First-principles data

We ran r²SCAN on orthorhombic MnFePt2 (Pmmm) and found that its volume per atom is 14 A^3/atom. We ran r2SCAN+rVV10 on stannite-type Cu2MnSnSe4 and found that its calculated density is 5.48 g cm⁻³ and its energy relative to the most stable decomposition products is 20 meV per atom. Experiment gives Cu2MnSnSe4 (I-42m) a density of 5.43 g/cm³ (tetragonal, X-ray density). When monoclinic Li3CrV2O6 (C2/m) is calculated with r2SCAN+U, the calculated minimum direct energy gap is 1.45 eV. We ran r²SCAN on GdNiSb (P63/mmc) and found that its calculated density is 8.68 g cm⁻³, its energy relative to the most stable decomposition products is 66 meV per atom, its cohesive energy per atom is 4.62 eV atom⁻¹ and its density of states at the Fermi energy is 0.32 per eV per atom. We ran r²SCAN on tetragonal Na3PSe4 (P-42_1c) and found that its high-frequency dielectric constant ε∞ (r2SCAN) is 4.65. When rhombohedral La6Pt3Cd2As7 (R3m) (without spin polarization) is calculated with r²SCAN, the volume per atom is 25 A^3/atom. When SrBe2F6 (C2) is calculated with r²SCAN, the E_f is -3.7 eV atom⁻¹. When tetragonal Tl2PoSe4 (I-42d) is calculated with r2SCAN+rVV10, the calculated minimum direct energy gap is 0.47 eV.